Computed values

Q: What does hybrid DFT (HSE06) give for V_O near an interface of HfO2/SiO2/Si(001) (interface 4 between the lower (001) face of Si and amorphous SiO2, 1.3 Å into the SiO2, 2 Si nearest neighbours) (remark: one site in one model; one charge is only metastable; this method missed its lab check)?
A: The (+2/0) charge transition level above the Si VBM is -0.40 eV, the depth of the (+2/0) transition level below the Si conduction band edge is 1.53 eV, the (+2/0) charge transition level above the VBM of amorphous HfO2 is 2.82 eV, the energy from the +2/0 transition level up to the amorphous HfO2 CBM is 2.74 eV, the (+2/0) charge transition level above the VBM of amorphous SiO2 is 3.39 eV and the energy from the +2/0 transition level up to the amorphous SiO2 CBM is 4.08 eV.

Task: estimate the TASK result for V_N near the Si3N4/Si(111) interface (2.9 Å from interface 2 in a-Si3N4, coordinated by 3 Si) (remark: one site in one model; one charge is only metastable; includes a wider rearrangement of the stack; the same calculation in HSE06 missed its lab check).
Answer: (+1/-1) charge transition level above the Si VBM -0.24 eV and (0/-1) charge transition level above the Si VBM -1.45 eV

Q: What does DFT (r2SCAN) give for interstitial H near the Si(111)/SiO2 interface (within amorphous SiO2, 5.3 Å off interface 2, attached to 1 O in charge state q = +1, to 1 Si in charge state q = -1) (remark: one site in one model; the same calculation in HSE06 missed its lab check)?
A: The (+1/-1) charge transition level above the Si VBM is 0.74 eV.

Task: estimate the TASK result for V_O near the HfO2/Si(001) interface (defect 3.8 Å deep in amorphous HfO2 from its interface (no. 1) with the top surface of (001)-oriented Si, at a site bound to 4 Hf) (remark: one site in one model; one charge is only metastable; not converged with the cell's size; a lower structure may be missing; the same calculation in HSE06 missed its lab check).
Answer: (+2/+1) charge transition level above the Si VBM 1.93 eV and (+2/0) charge transition level above the Si VBM 1.76 eV

Q: What does hybrid DFT (HSE06) give for a Si dangling bond (backed by three Si, a model of the Pb1 centre) with added O near the interface of Si4O5N2/Si(001) (z = 1.1 Å into Si, with z = 0 at interface 2) (remark: one site in one model; a metastable level; a lower structure may be missing; the passivant also bonds to other atoms; a nearby site is lower; a lower state of another sort isn't counted; includes a wider rearrangement of the stack; this method missed its lab check)?
A: The (+1/0) charge transition level above the Si VBM is 0.18 eV.